Simulation summary

* Pt14AlGe (space group P4/mmm), (102) surface: r²SCAN surface energy 1.7 J/m2
* tetragonal Sc2ZrWOs4 (0 0 1) surface (space group P4/mmm): r²SCAN surface energy 3.0 J/m2